Computed values

r²SCAN on r²SCAN+rVV10 geometries predicts that a surface O atom (bonded to 3 Ru, and to Mo of the adsorbate; 0.1 Å above the adsorbate-free surface's top heavy atom) beside reacted MoOCl4 (split into Cl3MoO (on O and Ru) and Cl (on Ru)) on (2×2)-O_hcp/Ru(0001) at θ_O = 0.25 (coverage 0.99 per nm²) (remark: other products may be lower) has a Bader charge on O in the ground state of -0.95 e and a net Bader charge of the core-ionized oxygen atom, core-hole charge included of -0.69 e.

DFT-r2SCAN gives an O atom (bonded to 1 In, 1 Ga and 2 Zn; to 1 In, 1 Ga and 1 Zn without the defect; 2.00 Å from the defect) at an O vacancy (charge +2; the missing O was bonded to 1 In, 1 Ga and 1 Zn; nearest metals In at 1.8 Å, Zn at 2.1 Å, Ga at 2.5 Å, Zn at 2.8 Å and Zn at 3.1 Å) in amorphous InGaZnO<sub>4</sub> with a low mass density of 5.24 g cm⁻³ (remark: not checked against measurements; a learned potential made the glass; includes a lasting rearrangement of the glass; without the cell's charged background, about 0.2 eV higher per unit of positive charge; with the core hole its sign may differ) an O 1s BE shift (initial state only) vs. mean O BE of the defect-free film of 0.91 eV and an initial-state O 1s core-level binding energy shift relative to the same atom in the defect-free structure of 0.74 eV.

LC-ωPBE-D3(BJ)/SMD//B3LYP-D4 gives the aqueous oxidation of the Si-Ge bond of SiH(GeH3)2-GeH3 (a cluster model of SiGe) by peracetic acid (3 further explicit waters, etchant at 1 mol/L, multistep oxidation) (remark: this method missed its lab check; the change with temperature is unreliable; ωB97M-V's barriers for Ge and SiGe are far above those from measured etch rates) a log10 of the reaction rate per bond in 1/s from the Eyring equation at 80 °C with 1 M etchant of -9.7.

r²SCAN+rVV10 gives the Ruddlesden–Popper (RP) compound Ca<sub>2</sub>ZrO<sub>4</sub> ((001) film at -2% biaxial strain, space group Pbca) (remark: not checked against measurements) a strain energy referenced to the fully relaxed, stress-free cell of 66.7 meV per formula unit and an avg. in-plane stress (tensile +, compressive −) of -4.5 GPa.